DFT results

PtSe₂O₅ [C2/c] by r2SCAN+rVV10 → single-axis rms displacement u_rms (Pt, 298 K) 0.098 Å, single-axis rms displacement u_rms (Se, 298 K) 0.101 Å, single-axis rms displacement u_rms (O, 298 K) 0.119 Å